{"compound": "Cs2TlBi2", "space_group": "C2/c", "method": "r²SCAN+rVV10", "Tl-6s N(EF) per eV per Tl atom": 0.057, "Tl-6p N(EF) per eV per Tl atom": 0.078, "Bi-6s N(EF) per eV per Bi atom": 0.013, "Bi-6p N(EF) per eV per Bi atom": 0.42}
{"compound": "AgSn2Sb3", "space_group": "Cc", "method": "r²SCAN+rVV10", "Ag-4d N(EF) per eV per Ag atom": 0.018, "Sn-5s N(EF) per eV per Sn atom": 0.015, "Sn-5p N(EF) per eV per Sn atom": 0.019, "Sb-5s N(EF) per eV per Sb atom": 0.006, "Sb-5p N(EF) per eV per Sb atom": 0.067}
{"compound": "HfCrFe", "space_group": "Imma", "method": "r2SCAN", "Hf-5d N(EF) per eV per Hf atom": 0.53, "Cr-3d N(EF) per eV per Cr atom": 0.69, "Fe-3d N(EF) per eV per Fe atom": 0.48}
{"compound": "Tl2PbV3F12", "space_group": "C2/m", "method": "r²SCAN+U", "Tl-6s N(EF) per eV per Tl atom": 0.00, "Tl-6p N(EF) per eV per Tl atom": 0.012, "Pb-6s N(EF) per eV per Pb atom": 0.00, "Pb-6p N(EF) per eV per Pb atom": 0.014, "V-3d N(EF) per eV per V atom": 1.01, "F-2p N(EF) per eV per F atom": 0.029}
{"compound": "Gd3Au7Sn3", "space_group": "P6_3/m", "method": "r2SCAN", "Gd-5d N(EF) per eV per Gd atom": 0.68, "Gd-4f N(EF) per eV per Gd atom": 0.045, "Au-5d N(EF) per eV per Au atom": 0.089, "Sn-5s N(EF) per eV per Sn atom": 0.043, "Sn-5p N(EF) per eV per Sn atom": 0.48}
{"compound": "Cu2HgSnTe2Se2", "space_group": "C2", "method": "r²SCAN+rVV10", "Se-4p N(EF) per eV per Se atom": 0.013}
{"compound": "Sr3Zn7Al2", "space_group": "R-3m", "method": "r2SCAN", "Sr-4d N(EF) per eV per Sr atom": 0.63, "Zn-3d N(EF) per eV per Zn atom": 0.010, "Al-3p N(EF) per eV per Al atom": 0.44}
{"compound": "Ni14PtZn", "space_group": "Amm2", "method": "r2SCAN", "Ni-3d N(EF) per eV per Ni atom": 1.07, "Pt-5d N(EF) per eV per Pt atom": 0.40, "Zn-3d N(EF) per eV per Zn atom": 0.014}